Task: estimate the r²SCAN result for KCu<sub>3</sub>O<sub>2</sub> (P2).
Answer: mean K-site bond distance (CN = 2) 2.664 Å

Task: estimate the GAM result for BaMgTl<sub>2</sub>Cl<sub>6</sub> (R-3) (remark: doubtful).
Answer: electron band mass 0.78 m_0

Task: estimate the r²SCAN result for RuPtO<sub>4</sub> (Cmmm) (at p = 4 GPa).
Answer: V/N 10.5 Å³ per atom

Q: What does BEEF-vdW give for BeCd<sub>3</sub>S<sub>2</sub>Se<sub>2</sub> (R3m) (+1% (10-10) biaxial strain, out-of-plane dimension fixed)?
A: The total energy per atom referenced to zero strain is 1.450 meV atom⁻¹ and the average in-plane stress (tensile positive) is 1.169 GPa.

Task: estimate the PBEsol result for InTi<sub>2</sub>Mo (P4/mmm).
Answer: D<sub>calc</sub> 7.518 g/cm^3, avg. NN distance r<sub>NN</sub> 2.751 Å, length of lattice vector a 3.261 Å, lattice parameter c 6.365 Å and mean In-site bond distance (CN = 14) 3.054 Å

Q: What does PBEsol give for Pt<sub>4</sub>Si<sub>3</sub>Ge (Pm) (uniaxially strained by -3% along [001])?
A: The V/N is 15.1 Å³ per atom.

Task: estimate the r²SCAN result for FrAgS (Cmcm).
Answer: static dielectric constant κ 7.3

Q: What does r²SCAN give for K<sub>3</sub>TaSeTe<sub>3</sub> (R3m) (uniaxially strained by +1.6% along [1-100])?
A: The computed minimum direct energy gap is 1.608 eV.

Task: estimate the HSE06 result for NbPtIn (F-43m).
Answer: computed band gap 1.04 eV

Task: estimate the PET-OMat-S (machine-learned potential) result for CeIr (P63/mmc).
Answer: lowest zone-center optical phonon frequency (negative if imaginary) 93.30 cm^-1

Task: estimate the r²SCAN+SOC result for VAu (P2<sub>1</sub>/m).
Answer: density of states within about 0.2 eV of the Fermi energy 0.877 states/eV per atom and ⟨v<sub>F</sub>⟩ 3.341 10⁵ m/s

Q: What does PET-MAD-S 1.6 (machine-learned potential) give for Ta<sub>3</sub>Nb<sub>3</sub>As<sub>3</sub>Sb<sub>2</sub>P (C2)?
A: The lowest zone-center optical phonon frequency (negative if imaginary) is 82.61 cm^-1.